Computed values

Calculations on the reaction Ru(EtCp)(dmpd)* → Ru(dmpd)* + (EtCp)* on Ru(0001) precovered with 5.0 H per nm² (1.59 nm² cell, dmpd: 2,4-dimethylpentadienyl) with rev-vdW-DF2 (remark: the search may have missed a lower arrangement of the layer; DFT didn't follow the whole path; the saddle is mainly another motion than the bond's breaking) yield a d$_{TS}$(Ru-C), breaking bond of 2.15 angstrom, an imaginary frequency of the transition state (magnitude, rigid slab) of 51 cm-1, a Q$_{ads}$^TS (Bader, net) of -0.05 e and a zero-point energy correction to the forward activation energy of -0.13 eV.
With RPBE//r2SCAN+rVV10, we obtain for the reaction O(surface) + 2 HCl(g) → 2 Cl(surface) + H2O(g) on initially clean bixbyite In$_2$O$_3$(111) with 5.1 O atoms per nm² each replaced by 2 Cl (cell area 1.78 nm²) (remark: not checked against measurements; a rebuilt layer, which a real surface needn't reach) a ΔE$_r$ averaged over coverage from 0 to this value of -1.10 eV and an average reaction energy from 3.4 per nm² to this coverage of -0.58 eV.
Calculations on an N atom (bonded to 2 H and C, and to Hf of the surface; donating an H bond to O) of intact adsorbed aniline on aminated (001)-oriented monoclinic HfO$_2$ with surface densities of 3.8 nm⁻² for bridging NH$_2$ and 3.8 nm⁻² for bridging OH (surface coverage 0.95 nm⁻²) with r2SCAN ΔSCF on r2SCAN+rVV10 geometries (remark: not checked against measurements; the surface is metastable, as it has a lower form) yield a ΔBE(N 1s) vs. N bonded to 2 H and C in C6H5NH2(g) of -0.84 eV, an initial-state part of the N 1s shift (relative to N bonded to 2 H and C in gaseous aniline) of 0.66 eV and a final-state (screening) part of the N 1s shift (relative to N bonded to 2 H and C in gaseous aniline) of -1.50 eV.
Calculations on rocksalt MgO with 4 Mg replaced by Be in a supercell of 16 formula units (single quasirandom P1 structure, (001) thin film at a biaxial misfit strain of 0%, pseudocubic lattice parameters a ≤ b) with DFT-LDA (remark: not checked against measurements) yield a cell length a of 4.114 angstrom, a lattice parameter b of 4.115 angstrom, a c lattice parameter of 4.143 angstrom, a unit-cell volume per formula unit (V/Z) of 17.52 Å3 and a maximum angular distortion of the unit cell from 90° of 1.4 deg.
Calculations on wurtzite Al0.67Sc0.33N with Ca on 4.17% of the cation sites and Si on 4.17% of the cation sites (stress-free, one quasi-random Al28Sc16Si2Ca2N48 cell) with HSE06 on r2SCAN+rVV10 geometries (remark: this method missed its lab check) yield a calculated bandgap (counting any defect levels) of 4.15 eV.
With HSE, we obtain for niobium- and nitrogen-doped tetragonal ZrO$_2$ (space group P42/nmc) with Nb on 3.12% of the cation sites and N on 1.56% of the anion sites (fully relaxed Zr$_{31}$NbO$_{63}$N supercell, one special quasi-random structure) (remark: not checked against measurements) a calculated bandgap (counting any defect levels) of 4.95 eV.
With ωB97X-D3(BJ), we obtain for the bimolecular oxidative-addition reaction between MoCl$_4$(g) and NH$_3$(g) producing MoH(NH$_2$)Cl$_4$(g) an activation entropy at 298 K and 1 bar relative to the separated reactants on the singlet surface of -158.2 J/(mol K) and a ΔE$_{ZPE}$ (singlet TS minus separated reactants) of 1.3 kJ mol⁻¹.
With DD-r2SCAN, we obtain for Re on Zr's site in monoclinic ZrO2 (space group P21/c) (net spin 0 μB at charge -3 and 1 μB at charge -4, in a metastable form at charge -3) (remark: one charge is never the lowest (negative U); a lower electronic state was found; such values missed their lab check) an energy released on relaxing charge state -3 from the equilibrium geometry of charge state -4 to its own of 1.00 eV, a Huang–Rhys factor in charge state -3, starting from the geometry of charge state -4 of 26, an effective harmonic phonon energy of the q = -3 potential energy curve in the -3/-4 configuration coordinate diagram of 32 meV, an energy released on relaxing charge state -4 from the equilibrium geometry of charge state -3 to its own of 1.02 eV, a Huang–Rhys factor in charge state -4, starting from the geometry of charge state -3 of 26 and an effective harmonic phonon energy of the q = -4 potential energy curve in the -3/-4 configuration coordinate diagram of 32 meV.
Calculations on Al5 cluster on Pt(111) (lowest total energy among the structures sampled, no cluster-surface reaction) with r2SCAN+rVV10 (remark: this method missed its lab check; a larger cell may hold a lower, longer shape; rests on an intact structure that is metastable against reacting with the surface; the program warned about an electronic state) yield an E$_{detach}$ (one atom to an isolated adatom) of -0.23 eV.
With HSE, we obtain for a silver-for-titanium substitution in anatase TiO$_2$ (space group I4$_1$/amd) (chemical potentials referenced to the elemental phases) (remark: a hybrid suits this metal reservoir poorly; not checked against measurements) a formation energy (charge -3, Fermi level at VBM) of 18.72 eV.
With optB88-vdW//rev-vdW-DF2, we obtain for the reaction cyclo[CCHCHCHCHCH]* → CHCHCHCHCHC* on Ru/Si-terminated CsCl-type RuSi(110) (remark: the same calculation in rev-vdW-DF2 missed its lab check) an activation energy from the adsorbed reactant of 1.54 eV.
With HSE06 on r2SCAN geometries, we obtain for an O atom (bonded to 2 In and 2 Zn; 2.77 Å from the defect) at an O vacancy holding one H (charge -1; as H on metal; the missing O was bonded to 2 In, 1 Ga and 1 Zn; nearest metals Zn at 2.1 Å, Ga at 2.2 Å, In at 2.6 Å, Ga at 3.2 Å and In at 3.2 Å) in amorphous InGaZnO4 of low density (4.75 g/cm³) (remark: such values missed their lab check; a learned potential made the glass; it may ionize in a larger cell; metals trap two of the electrons, and in HSE06 such forms are almost never as stable as charge +1; includes a lasting rearrangement of the glass; the sign means little, as η is near 1) a ¹⁷O quadrupolar coupling constant C_Q of 4.14 MHz.
With HSE06 (partly with r2SCAN force constants) + T-matrix and Boltzmann transport, we obtain for lithium in an interstitial position in beta-Si$_3$N$_4$ (charge state +1, free-carrier scattering neglected, defect concentration 1 × 10²⁰ cm⁻³, directionally averaged) (remark: the same calculation in r2SCAN missed its lab check on dopants that give free carriers; the defect's scattering is probably a little low; this method makes the pure crystal's conductivity far too high; a defect's relative effect may be much too large; rough, as an atom is too loosely held to be harmonic) a lattice thermal conductivity reduction at 300 K of 14 %.
Calculations on polar o-HfO$_2$ co-doped on the cation sublattice with In (3.12%) and Ta (3.12%) (fully relaxed Hf$_{30}$InTaO$_{64}$ supercell, one special quasi-random structure) with GGA-PBEsol yield an ε$_r$^S (static, mean) of 22.5, a static dielectric tensor component ε$_{11}$ at fixed strain, with 1 along the long axis a of 20.2, a constant-strain static dielectric constant, b-axis component of 25.0 and a static relative permittivity ε$_r$ along the polar c-axis at constant strain of 22.5.
With r2SCAN molecular dynamics, we obtain for the Ge primary knock-on atom (PKA) in Ge (space group Fd$\bar{3}$m) (individual trajectory, 144-atom cell, T = 0 K, struck atom bound to 4 Ge atoms and given 17.2 eV of kinetic energy, directed about 3° from [100] and 52° from the direction of a bonding partner, Ge atom 1.5 Å forward along the recoil axis at a lateral offset of 1.9 Å) a residual Ge vacancy count of 1, a residual misplaced atom count (interstitial, shifted or anti-site) of 1, a number of replacement atoms (excluding antisites) of 2 and a final distance of the primary recoil atom from its original lattice site of 5.5 angstrom.
Calculations on gaseous HfCpBr3 (name: tribromo(cyclopentadienyl)hafnium) with ωB97M-V//ωB97X-D3(BJ) yield a cation relaxation energy (E$_{relaxed}$ − E$_{neutral}$ geometry) of -0.35 eV and a negative-ion energy change on relaxing from the neutral's geometry of -0.36 eV.
Calculations on a pair of neutral Na and Sc atoms in vacuum (lowest-lying state found, unrestricted orbitals) with scalar-relativistic r2SCAN yield a ⟨S²⟩(R = 1.5 Å) of 2.02, a ⟨S²⟩(R = 1.6 Å) of 2.04, a ⟨S²⟩(R = 1.8 Å) of 2.07, a ⟨S²⟩(R = 2 Å) of 2.10, a ⟨S²⟩(R = 2.2 Å) of 2.13 and a ⟨S²⟩(R = 2.4 Å) of 2.15.
Calculations on a nickel-for-hafnium substitution in HfN (space group Fm$\bar{3}$m) with PBEsol on r2SCAN geometries (remark: not checked against measurements) yield a Ni impurity formation energy, referenced to bulk Ni and bulk Hf of 3.37 eV.
With rev-vdW-DF2, we obtain for Pt grown pseudomorphically on Al(100) (remark: the same calculation in r2SCAN+rVV10 missed its lab check on wetting; the program warned about an electronic state) an adsorption energy per atom of the first monolayer, free-atom reference (positive = exothermic) of 6.98 eV.
With RPBE, we obtain for a hydrogen–boron defect pair (H$_\text{i}$–B$_\text{N}$) in hexagonal BN (Cs-symmetric defect with net charge -1, using measured cell parameters) a minimum B-H bond distance at the defect site of 1.217 angstrom.
With DD-PBE0 on HSE06 geometries, we obtain for Ga on Si's site in alpha-quartz SiO2 (space group P3221) (charge +1, spin 1, about C1 symmetry, nucleus: O with 2 Si at 1.59 to 1.64 Å, 2.56 Å from the atom with the most spin) (remark: HSE06, which gave the structure, may spread the hole too far) an isotropic hyperfine interaction with the oxygen-17 nucleus of -1.02 MHz, an A$_{dip}$(¹⁷O) (A∥ = A$_{iso}$ + 2A_dip) of -3.06 MHz, an oxygen-17 quadrupole coupling constant (QCC) of -5.29 MHz and a ∫(ρ↑ − ρ↓) dV over the atom's Voronoi cell of 0.029 electrons.
With GGA-PBEsol, we obtain for Sb_1/α-Al$_2$O$_3$(0001) (adatom on the bare support) (unreacted with the surface) (remark: the same calculation in r2SCAN+rVV10 missed its lab check) an adsorption energy relative to the isolated gas-phase atom (positive = exothermic) of 1.17 eV.
Calculations on the gas-phase dissociation SbH2Cl → SbH2 + Cl with PBE0-D3(BJ)//ωB97X-D3(BJ) (remark: not checked against measurements) yield a bond dissociation energy at 0 K of 3.21 eV.
With a collision-limit estimate on ωB97M-V//PBE0-D3(BJ) with Lindemann falloff, we obtain for the gas-phase reaction SiF3CH3 → SiF3CH2 + H (remark: not checked against measurements) a log k upper limit (base 10, k in s⁻¹) at 300 °C and 100 Pa N$_2$ of -21.8.
With HSE06-D3(BJ)//r2SCAN+rVV10, we obtain for the reaction Ga(acnac)2* + Hacnac(g) → Ga(acnac)3* + H* (on O) (acnac = 4-iminopent-2-en-2-olate) at a top Ga atom (originally bonded to 3 O) on bare β-Ga2O3(010) (1.37 nm² cell) (remark: not checked against measurements; a state may be metastable; crowded by its periodic images; the surface is metastable, as it has a lower form) a ligand uptake energy (negative = exothermic) of -0.87 eV.
Calculations on nitrogen substituting for oxygen in amorphous indium gallium zinc oxide (In:Ga:Zn = 1:2:1) (O site, d(Ga–O) = 1.85, 1.86 Å and d(In–O) = 2.22 Å in the defect-free cell) with HSE (remark: a learned potential made the glass; not checked against measurements, and a related check on crystals missed; one site in one model; includes a lasting rearrangement of the glass) yield a (1+/1−) level relative to the valence band maximum of 1.81 eV.
With PBEsol (partly with r2SCAN force constants) + T-matrix and Boltzmann transport, we obtain for Co on Si's site in 4H-SiC (space group P63mc) (4H polytype, hexagonal (h) Si site, charge -2, 3 unpaired electrons, no free-carrier scattering, 1e20 defects/cm³, averaged over directions) (remark: the same calculation in r2SCAN missed its lab check on dopants that give free carriers; the defect's scattering is probably a little low; leaves out scattering by the defect's spin or reorientation; from a small supercell, whose images affect the defect strongly) a k$_L$ (T = 200 K) of 355 W m⁻¹ K⁻¹, a k$_L$ (T = 400 K) of 142 W m⁻¹ K⁻¹ and a k$_L$ (T = 600 K) of 95.0 W m⁻¹ K⁻¹.
With a collision-limit estimate on r2SCAN-D4//PBE0-D3(BJ), we obtain for the gas-phase reaction Ta(iBu)F4 → TaF4 + iBu (remark: not checked against measurements) a log10 of the upper limit to the high-pressure-limit rate constant (s⁻¹) at 200 °C of -9.6, a log10 of the upper limit to the high-pressure-limit rate constant (s⁻¹) at 300 °C of -4.4 and a log10 of the upper limit to the high-pressure-limit rate constant (s⁻¹) at 400 °C of -0.8.
Calculations on the reaction RuO4 → RuO3* + O* at a full inhibitor layer of bis(dimethylamino)dimethylsilane (bound by SiMe2(NMe2)2 → SiC4H12N* + C2H6N*; 1.1 per nm²), less one molecule per cell, on TiN(100) (clean surface) (10 Pa gas pressure, 1.78 nm² cell) with transition-state theory on optB88-vdW//r2SCAN+rVV10 (remark: not checked against measurements; from a constrained structure, not a true saddle; its electronic state is in doubt; other bonds change too; with estimated vibrations) yield a log₁₀ of the net reaction rate per surface site (s⁻¹) at 150 °C, side reactions ignored of 4.3, a log₁₀ of the net reaction rate per surface site (s⁻¹) at 250 °C, side reactions ignored of 4.3 and a log₁₀ of the net reaction rate per surface site (s⁻¹) at 350 °C, side reactions ignored of 4.2.
With r²SCAN, we obtain for Ru-for-Ta substitution in amorphous TaC (avg. over sites) (remark: not checked against measurements; a learned potential made the glass; some hops don't start from their lowest state; sites were chosen for an easy hop of the host's atom) a binding energy to a neighboring Ta vacancy (positive = attractive) of -0.42 eV, an E$_m$ (hop into adjacent Ta vacancy) of 0.79 eV and a difference in vacancy-mediated diffusion activation energy from Ta self-diffusion, taken as barrier difference less vacancy binding energy of -0.16 eV.
Calculations on CHCO* → CHC* + O* on Rh(111) already carrying 6.0 × 10¹⁴ CH$_3$C/cm² (A = 1.01 nm²) with rev-vdW-DF2 (remark: not checked against measurements) yield an energy of reaction with all species adsorbed separately of 0.93 eV.
Calculations on ferroelectric orthorhombic (Pca2_1) Hf$_{0.5}$Zr$_{0.5}$O$_2$(001) sandwiched between NbN(110) electrodes under short-circuit conditions (cation-ordered monodomain film of 8 cation layers, rocksalt NbN electrodes strained to the film lattice, sharp interfaces, P relative to cubic fluorite) with PBEsol on r2SCAN+rVV10 geometries (remark: not checked against measurements) yield an out-of-plane electric field E$_{film}$ (negative if opposed to the polarization P) of -6.9 MV/cm.